Calculated properties

* tetragonal Ga4BP5 (I-4m2): HSE06 hybrid DFT calculated band gap 1.4 eV
* tetragonal Ta2TiVN4 (P4mm): r²SCAN+rVV10 D(E) averaged from about 0.2 eV below to about 0.2 eV above E_F 0.499 states/eV per atom
* cubic TaNi5 (F-43m), -2.4% [111] uniaxial strain: PET-MAD-S 1.6 (machine-learned potential) cell volume per atom 11 Å^3/atom
* orthorhombic ordered In0.75Al0.25Sb0.5As0.5 (Pmm2): DFT (PBEsol) bulk modulus K 51 GPa
* trigonal ordered HfS0.6SeTe0.4 (P3m1), under biaxial strain of +4.5% in the (0001) plane, other dimensions fixed: HISS calculated E_g^dir 1.351 eV
* cubic AlSe (Fm-3m): r2SCAN meta-GGA D(E) averaged from about 0.2 eV below to about 0.2 eV above E_F 0.427 states/eV per atom, average Fermi velocity 8.769 10⁵ m/s
* cubic NbRuFe4 (F-43m): TPSS net magnetic moment μ 1.4 Bohr magnetons per atom
* AgZn3InS5 (P1): DFT (PBEsol) (remark: doubtful) low-frequency dielectric constant 10